As measured, Co2Y (amorphous) has a saturation moment per atom of 1.07 μB (per Co atom, extrapolated to 0 K).
Q: What does r2SCAN meta-GGA give for C15 Co2Y?
A: The net magnetization is 0.67 μB per atom.

Q: What does r2SCAN meta-GGA give for SbSc2SrW4 (Cmcm)?
A: The cell volume per atom is 21.9 Å³ per atom.

Q: What does HSE06 hybrid DFT give for Li2CrO4 (R-3)?
A: The calculated VBM–CBM gap is 4.40 eV.

Task: estimate the HSE06 hybrid DFT result for AlPSZn (Pmn2_1).
Answer: calculated smallest direct band-gap energy Eg,dir 2.93 eV

Task: estimate the r²SCAN+rVV10 result for a neutral Bi vacancy in BiS (P-3m1) (Bi-rich).
Answer: defect formation energy 0.71 eV

Q: What does r2SCAN meta-GGA give for FeO6Sr2W(112) surface (P2_1/c)?
A: The surface energy γ is 1.11 J/m2.

Task: estimate the r2SCAN meta-GGA result for Hf5N4Sc(401) surface (C2/m).
Answer: work function 3.49 eV

Q: What does r2SCAN meta-GGA give for C2N2Si3Zn (P-4m2)?
A: The calculated VBM–CBM gap is 2.29 eV.

Q: What does r²SCAN+rVV10 give for As3C14Cs2 (P-1)?
A: The net magnetization is 0.00 μB per atom.

Task: estimate the DFT-LDA result for La2NiC (Cmcm).
Answer: enthalpy of formation -0.07 eV/atom

Task: estimate the r2SCAN meta-GGA result for the (110) surface of Pt3AgSn4 (Cmce).
Answer: surface energy γ 0.85 J/m2

In the lab, CuS (P63/mmc) shows a cohesive energy of 670.2 kJ/mol (298.15 K, atomisation enthalpy at 298 K). In the lab, CuS (covellite, P63/mmc) shows a density of 4.6 g/cm³.
Task: estimate the r2SCAN meta-GGA result for CuS (R-3m).
Answer: D_calc 4.65 g/cm3, energy relative to the most stable decomposition products 45 meV per atom, atomization energy per atom 3.66 eV/atom and DOS at the Fermi level 0.50 per eV per atom